First-principles data

Cs5Ca2As3 (I4/mmm) | PBE | V/N 40.2 Å³/atom
HfO2 (P42/nmc), (100) surface, 8.9 Å film | r2SCAN | ionisation energy 5.29 eV
B20 CoSi (P213), neutral Co-on-Si antisite, 32-atom cell, Si-rich | PET-OMat-S (machine-learned potential) | formation energy 3.01 eV
IrCo3Si4 (R3), substitutional gold on the iridium site, substituted fraction x = 1/4 | PET-OMat-S (machine-learned potential) | energy of substitution 2.66 eV
(100)-oriented In2AlAs2Sb surface (Imm2), 4.4 Å thick layer | PBE+D3 | ionisation energy 5.09 eV
Hf3SnO8 (I-42m) | PBEsol (remark: doubtful: it includes the strain energy of another functional's geometry) | formation energy from the elements -3.07 eV/atom
InSb (P3m1), neutral In-on-Sb antisite, 36-atom cell | PBE | average nearest-neighbor outward relaxation at the defect site -0.011 Å | maximum change in position of a host atom 0.079 Å
1T-hafnium disulfide, neutral lithium at an interstitial site, -1% biaxial (0001) strain, 27-atom supercell, Hf-rich conditions | PBE+D3(BJ) | formation energy -1.88 eV